At the B3LYP-D4/C-PCM level, the intermediate in the aqueous cleavage of the Ge-O bond of Ge(OH)3-OGe(OH)3 (a cluster model of GeO2) by water (1 further explicit water, in pure water, associative path; at this point: adduct) shows a Ge-O distance (bond to the leaving group) of 1.799 Å. At the B3LYP-D4/C-PCM level, the second intermediate in the aqueous cleavage of the Ge-O bond of GeF3-OSi(OH)3 (a cluster model of a silicate of Ge) by H2O2 (keeping its O-O bond) (3 further explicit waters, etchant at 1 mol/L, associative path; at this point: adduct) shows a Ge-O distance (bond to the leaving group) of 1.804 Å. At the B3LYP-D4/C-PCM level, INT2 for cleavage of the Ge-O bond of the GeO model cluster Ge(OH)-OGeOH by HF plus H3O⁺ in aqueous solution (3 further explicit waters, etchant at 1 mol/L, its parts already together, associative path; at this point: adduct) shows a Ge-O distance (bond to the leaving group) of 1.890 Å, a Ge-F distance (new bond) of 1.901 Å and an angle between the new bond and the bond to the leaving group of 94 degrees. At the B3LYP-D4/C-PCM level, the first intermediate in the aqueous cleavage of the Ge-O bond of Ge(OH)3-OSiH3 (a cluster model of SiGe's oxide) by acid hydrolysis with H3O⁺ (2 further explicit waters, etchant at 1 mol/L, associative path; at this point: adduct) shows a Ge-O distance (bond to the leaving group) of 1.805 Å.